Computed values

[r²SCAN, from the Fermi surface] InNb4O6 (P4/mmm): mean plasma frequency = 3.35 eV
[r²SCAN+rVV10, from the Fermi surface] NaZn2Bi2 (P-3m1, trigonal): mean plasma frequency = 3.85 eV
[r²SCAN, from the Fermi surface] Mg3Rh3In (R-3m, rhombohedral): mean plasma frequency = 4.18 eV
[r²SCAN+D4, from the Fermi surface] PtAu4H (R-3m, rhombohedral): mean plasma frequency = 7.21 eV
[r²SCAN, from the Fermi surface] Zr5Cl4 (P-3m1, trigonal): mean plasma frequency = 2.15 eV
[r²SCAN, from the Fermi surface] PrNiIn4 (Cmcm, orthorhombic): mean plasma frequency = 4.08 eV
[r²SCAN, from the Fermi surface] GaAl2C (P3m1): mean plasma frequency = 5.44 eV
[r²SCAN, from the Fermi surface] CaScTe2 (R-3m, rhombohedral): mean plasma frequency = 3.48 eV